Simulation summary

With DFT (r2SCAN), we obtain for Co2Pd5Pt2Sn [Cmmm, no. 65] a density of 12.93 g/cm³, an energy above competing phases of 53 meV/atom, a cohesive energy of 4.67 eV/atom and a states at Fermi level of 0.53 per eV per atom.
Calculations on IrB [I41md] with DFT (r2SCAN) yield a shear modulus of 74 GPa and a Young's modulus of 208 GPa.
With r²SCAN+U+rVV10, we obtain for Co2ClF3 [P-1, no. 2] a largest atomic moment of 2.65 μB, a magnetisation of 0.21 T and a lead of parallel spins over the best other order of -7 meV per magnetic atom.
Calculations on MnAs2 [Pnnm, no. 58] with DFT (r2SCAN) yield a density of 6.13 g/cm³, an energy above competing phases of 21 meV/atom, a cohesive energy of 3.27 eV/atom and a states at Fermi level of 0.31 per eV per atom.
Calculations on Cs2Ag4CdFe6F26 [C2/m, no. 12] with DFT (r2SCAN) (remark: the magnetic order is undecided) yield a magnetic moment of 0.0 μB per atom.
Calculations on SiB2O5 [P212121, no. 19] with hybrid DFT (HSE06) yield a calculated least direct gap of 8.36 eV.
With DFT (r2SCAN), we obtain for Cr2Zn [P-3m1, no. 164] a formation energy of 0.1 eV per atom.
Calculations on Th3IrO4H5 [P4/mbm] with hybrid DFT (HSE06) yield a calculated band gap of 0.8 eV.
Calculations on BiRuTaO7 [P-1, no. 2] with r²SCAN+rVV10 yield a density of 7.94 g/cm³, an energy above competing phases of 98 meV/atom and a cohesive energy of 5.52 eV/atom.
Calculations on PdCrSe3 [P-31m, no. 162] with HSE06+D3 (remark: the magnetic order is undecided) yield a largest atomic moment of 2.88 μB, a magnetisation of 0.00 T and a lead of parallel spins over the best other order of -8 meV per magnetic atom.
With DFT (r2SCAN), we obtain for CrB-type HfAl a magnetic moment of 0.0 μB per atom.
Calculations on Sc2MgGeP4 [Pm] with r²SCAN+rVV10 yield an energy above competing phases of 65 meV/atom and a states at Fermi level of 0.07 per eV per atom.
Calculations on In4Sb3As [P-43m] with HSE06+D3 yield a volume of 32 Å³ per atom.
With r²SCAN+rVV10, we obtain for TiNb2O7 [P21/c, no. 14] (spin-unpolarized) a volume of 11 Å³ per atom.
With DFT (r2SCAN), we obtain for Mn2RhIr [P4/mmm, no. 123] a density of 12.40 g/cm³, an energy above competing phases of 6 meV/atom, a cohesive energy of 5.20 eV/atom and a states at Fermi level of 0.65 per eV per atom.
With DFT (r2SCAN), we obtain for Y2Pt3Si [Pmc21, no. 26] a calculated band gap of 0.0 eV.
Calculations on Rh2Al2Bi [P-3m1, no. 164] with r²SCAN+rVV10 yield a volume of 18 Å³ per atom.
With DFT (r2SCAN), we obtain for BaCo2Sn2N [I4/mmm, no. 139] a volume of 20 Å³ per atom.
Calculations on LaCu5Si [Pnma] with DFT (r2SCAN) yield a formation energy of -0.2 eV per atom.
With HSE06+D3, we obtain for TiV2S7 [P-1] (remark: the magnetic order is undecided) a magnetic moment of 0.1 μB per atom.
Calculations on Sr3CoTaO7 [I4mm, no. 107] with r²SCAN+U yield a gain of a spin spiral over the lowest collinear order of 0.0 meV per magnetic atom, an angle from collinear of the spiral's nearest spins that turn of 0.00 ° and a twist of the spin spiral of 0 ° per nm.
With DFT (r2SCAN), we obtain for CaAgSe2 [R3m, no. 160] a volume of 25 Å³ per atom.
Calculations on ThTe2 [P-62m] with DFT-PBEsol yield a formation energy of -1.2 eV per atom.
Calculations on TiTaF7 [Pnnm, no. 58] with r²SCAN+U+rVV10 yield a calculated least direct gap of 1.29 eV.